First-principles data

## cubic Pd (space group Fm-3m, no. 225), interstitial Ar diffusion, Ar on a Pd site with the Pd atom pushed out at rest, highest saddle for 3D diffusion, Ar coordinated by 6 Pd, host Pd displaced from lattice sites
DFT-r2SCAN results
remark: run without spin, though r2SCAN would give the crystal moments
closest Ar-Pd contact: 2.23 Å
d(Ar–V_Pd) with the vacancy at the nearest ideal Pd site: 1.42 Å
jump length λ of the argon atom: 1.38 Å

## bixbyite In2O3, Cd_In defect, q = 0, S = 1/2, 6-fold coordinated In site with a mean O–In distance of 2.19 Å, approximate C2 symmetry
DFT-HSE06 results
total net spin on cadmium atoms: 0.09 electrons
total net spin on indium atoms: -0.03 electrons
total net spin on oxygen atoms: 0.94 electrons

## surface reaction CH3C(CH)NCCHN_ads → CH2C(CH)NCCHN_ads + H_ads on CoSi2(110), Co/Si termination
harmonic transition-state theory on RPBE//rev-vdW-DF2 results
lg(k_fwd/s⁻¹) at 200 °C: 0.1
lg(k_fwd/s⁻¹) at 300 °C: 2.2
lg(k_fwd/s⁻¹) at 400 °C: 3.6
log10 of the site-normalized backward rate constant in s⁻¹ at unit coverages, 300 °C: 10.6

## bare Ir(111) surface, band of the antisymmetric deformation of CH3 bonded to C (4 modes per cell) at the reacting site before the step ZnEt* → Zn* + Et* (earlier: ZnEt2 dissociates at its bond to Et), cell covering 1.0 square nanometres
r2SCAN+rVV10 results
remark: such values missed their lab check in r2SCAN+rVV10; noisy force constants
intensity-weighted band center in the harmonic approximation: 1456 cm⁻¹
harmonic frequency with H replaced by D: 1056 cm⁻¹

## SiH3Cl adsorbed on Si-terminated tetragonal MoSi2(112) precovered with 9.7 CO per nm², 1.24 nm² cell
RPBE//rev-vdW-DF2 results
remark: the same calculation in rev-vdW-DF2 missed its lab check on clean surfaces; the surface itself rearranges; the layer rearranges into a lower form than its reference; an adsorbed state may be short-lived; the layer has a lower arrangement that the search missed; may include a further rebuilding of the surface
chemisorption or physisorption energy (negative if bound): 0.56 eV
coverage-induced change in adsorption energy from the clean surface (positive if weaker): 0.42 eV

## conversion of MoF5* and H* to MoF4* and HF* on the mixed Mo–N termination of β-Mo2N(001)
harmonic transition-state theory on rev-vdW-DF2 results
remark: this method missed its lab check on barriers; a lower minimum than the products' lies just after the saddle; the path's real top is probably higher; only an estimate, as no saddle converged
log10 of the site-normalized backward rate constant in s⁻¹ at unit coverages, 300 °C: 8.4

## clean monoclinic ZrO2(-111) slab, C atom (bonded to 3 H and N; C-N 1.45 Å; one of 7 alike) of intact adsorbed Zr(NMe2)4, at a coverage of 0.75/nm²
r2SCAN ΔSCF on r2SCAN+rVV10 geometries results
remark: not checked against measurements; at best metastable, as a reacted form is lower
ΔBE C 1s vs. isolated Zr(NMe2)4 molecule (C bonded to 3 H and N, 8-atom average): -0.42 eV
initial-state part of the C 1s shift (relative to C bonded to 3 H and N in gaseous Zr(NMe2)4, a mean over 8 such atoms): 0.53 eV
C 1s CLS, final-state part, vs. C bonded to 3 H and N in Zr(NMe2)4(g), 8-atom average of such atoms: -0.95 eV

## a-Ga-Zn-O (cation ratio Ga:Zn = 2:1), Ga atom (bonded to 4 O; 3.51 Å from the defect) at interstitial H (charge -1; as H on metal; nearest metals Zn at 1.6 Å, Zn at 1.7 Å, Zn at 2.8 Å, Ga at 3.0 Å and Zn at 3.1 Å)
HSE06 on r2SCAN geometries results
remark: such values missed their lab check; a learned potential made the glass; usually not the lowest form at this charge
⁷¹Ga quadrupole coupling constant (C_Q): 14.7 MHz

## adsorbed BH3 on Mo(321) with preadsorbed F at 10.8 atoms/nm², 1.11 nm² of surface per periodic cell
RPBE//rev-vdW-DF2 results
remark: the same calculation in rev-vdW-DF2 missed its lab check on clean surfaces; the layer rearranges into a higher form than its reference, and a lower one may exist
chemisorption or physisorption energy (negative if bound): -0.99 eV
coverage-induced change in adsorption energy from the clean surface (positive if weaker): 1.30 eV

## gas-phase dissociative ionization e⁻ + HfCl3(hmds) → HfCl2(hmds)⁺ (rearranged) + Cl + 2 e⁻, hmds: bis(trimethylsilyl)amido
B2GP-PLYP-D3(BJ)//ωB97X-D3(BJ) results
remark: not checked against measurements
thermodynamic threshold (T = 0 K): 10.68 eV

## surface reaction (CH3)2NNH2_ads → CH3N(CH2)NH2_ads + H_ads on Rh(111) with 9.9 × 10¹⁴ cm⁻² of preadsorbed CO, 1.01 nm² of surface per periodic cell
harmonic transition-state theory on rev-vdW-DF2 results
remark: this method missed its lab check on clean surfaces' barriers; the layer rearranges into a higher form than its reference, and a lower one may exist; any barrier to entering the layer is left out; may be too fast, as any rise to the separated fragments isn't counted
decadic logarithm of the reactive sticking coefficient at 300 °C in the absence of blocking by the layer: 0.0

## amorphous In-Ga oxide (In:Ga = 3:1), In atom (bonded to 6 O; 3.51 Å from the defect) at an O vacancy (charge +2; the missing O was bonded to 3 In and 1 Ga; nearest metals In at 2.1 Å, Ga at 2.4 Å, In at 2.5 Å, In at 2.7 Å and Ga at 3.3 Å)
DFT-r2SCAN results
remark: such values missed their lab check, which had only other elements; a learned potential made the glass
¹¹⁵In quadrupole coupling C_Q (eQV_zz/h): -231 MHz
quadrupolar asymmetry parameter ηQ: 0.27

## AlAs (space group F-43m) doped with S to 1.4×10²¹ cm⁻³ (6.25% substitution of As), non-SOC calculation, ordered array of neutral impurities, host at its undoped r2SCAN lattice constants
TASK on r2SCAN geometries results
remark: the same calculation in HSE06 missed its lab check
computed Eg(doped) − Eg(undoped), taken between host-like band edges: -0.030 eV

## zincblende GaAs, Ga_As–V_As center, charge 0, spin 1/2, about C1 symmetry, nucleus: Ga with 3 As at 2.50 to 2.63 Å and 1 Ga at 2.80 Å, 5.2 Å from the atom with the most spin
r2SCAN on HSE06 geometries results
remark: the isotropic part lacks core polarization; in a test radical the isotropic part was over 25% off the all-electron value
⁶⁹Ga isotropic hyperfine coupling: -51.3 MHz
axial hyperfine coupling constant b of ⁶⁹Ga (with A∥ = a + 2b): -1.24 MHz

## hydrolytic cleavage of the vanadium–oxygen bond of the V2O5 model compound VO(OH)2-OVO(OH)2 by H3O⁺ in aqueous acid, hydrolysis in 1 M etchant with 3 extra explicit solvent waters
ωB97M-V/SMD//B3LYP-D4 results
remark: this method missed its lab check; includes the metal's uptake of water; the metal may hold too few waters; forms with a further bridge, which can be much lower, were left out
Gibbs free energy of association of the separated reactants into the reactant complex at 25 °C: 41.5 kJ mol⁻¹

## bixbyite Y2O3, Hf_Y–O_i center, charge -1, on the Y site with 6 O at 2.25 to 2.33 Å, atom: Hf with 7 O at 2.06 to 2.45 Å, part of the defect
HSE06 ΔSCF on r2SCAN geometries results
remark: such values missed their lab check, which had only other elements; the frozen core may make Hf's shifts 10 to 20% too large
Hf 4f XPS chemical shift vs. Hf on the Y site (q = +1): -0.62 eV

## beta-Si3N4, Ir_i defect, q = +2, S = 1/2, approximately Ci symmetry
DFT-HSE06 results
total net spin on iridium atoms: 0.74 electrons
total net spin on nitrogen atoms: 0.26 electrons
total net spin on silicon atoms: 0.00 electrons

## amorphous Ga-Zn oxide (Ga:Zn = 1:5), O atom (of a hydroxyl; neighbours Zn at 1.97 Å (which has 4 O), Zn at 1.98 Å (4 O), Zn at 2.46 Å (5 O); H at 0.971 Å; 0.97 Å from the defect) at interstitial H (charge +1; as a hydroxyl; nearest metals Zn at 2.3 Å, Zn at 2.3 Å, Zn at 2.5 Å, Zn at 2.6 Å and Zn at 2.6 Å), 1 eV broadening, energy scale calibrated to ZnO's measured peak
r2SCAN with a full core hole results
remark: such values missed their lab check; a learned potential made the glass
oxygen K-edge XAS onset (0.25 Mb cross-section threshold): 533.41 eV
O K-edge XAS centroid (528–548 eV): 539.38 eV
X-ray absorption peak energy Ep (O K edge, 1st of 2 peaks): 537.9 eV
energy position of oxygen K-edge XANES peak 2 of 2: 543.9 eV

## a-Ga-Zn-O (cation ratio Ga:Zn = 5:1), O atom (bonded to 2 Ga and 1 Zn; to 2 Ga and 2 Zn without the defect; 3.10 Å from the defect) at an O vacancy (charge +2; the missing O was bonded to 2 Ga and 1 Zn; nearest metals Ga at 2.0 Å, Ga at 2.1 Å, Zn at 2.5 Å, Ga at 3.6 Å and Zn at 3.7 Å)
LAK on r2SCAN geometries results
remark: such values missed their lab check; a learned potential made the glass
¹⁷O quadrupolar coupling constant C_Q: 4.10 MHz

## a-In–Ga–Zn–O with cation ratio In:Ga:Zn = 2:1:3, O atom (bonded to 2 In, 1 Ga and 1 Zn; to 2 In, 1 Ga and 2 Zn without the defect; 3.39 Å from the defect) at interstitial H (charge -1; as a hydroxyl; nearest metals Zn at 2.4 Å, Zn at 2.5 Å, Ga at 2.5 Å, In at 2.8 Å and Ga at 3.0 Å)
LAK on r2SCAN geometries results
remark: such values missed their lab check; a learned potential made the glass; metals trap two of the electrons, and in HSE06 such forms are almost never as stable as charge +1; includes a lasting rearrangement of the glass
¹⁷O quadrupolar coupling constant C_Q: -0.66 MHz

## InF3(01-12), ligand transfer F* + CCl4 → Cl* + CFCl3, which hands Cl to a top In atom (originally bonded to 6 F), 1.17 nm² cell
r2SCAN+rVV10 results
remark: this method missed its lab check on barriers; includes a rearrangement after desorption; the saddle may be that of another motion
effective activation energy Ea,eff (largest uphill climb from any state to a later one, desorption included): 1.05 eV

## oxygen vacancy close to the interface between SiO2 and the polar faces of 4H-SiC (model 3), 5.3 Å into the amorphous SiO2 from interface 1, the Si face (0001) of 4H-SiC against SiO2, site bonded to 2 Si
DFT-r2SCAN results
remark: one site in one model; not converged with the cell's size; the same calculation in HSE06 missed its lab check
effective U for charge state +1: -2.11 eV

## gas-phase dissociation SbMe2Ph → SbMePh + CH3
B2GP-PLYP-D3(BJ)//ωB97X-D3(BJ) results
remark: not checked against measurements
BDE at 0 K: 2.44 eV

## hexagonal La2O3 (space group P-3m1, no. 164), Cu_La defect, charge -1, spin 1/2, about Cs symmetry, nucleus: O with 1 Cu at 2.05 Å and 3 La at 2.35 to 2.38 Å, 2.05 Å from the atom with the most spin
DFT-HSE06 results
¹⁷O A_iso: -42.8 MHz
A_dip(¹⁷O) (A∥ = A_iso + 2A_dip): -14.7 MHz
nuclear quadrupole coupling constant of ¹⁷O: -3.20 MHz
electric field gradient asymmetry parameter: 0.23
Voronoi spin population of the atom: 0.086 electrons
site-projected net spin of s character (PAW sphere): 0.005 electrons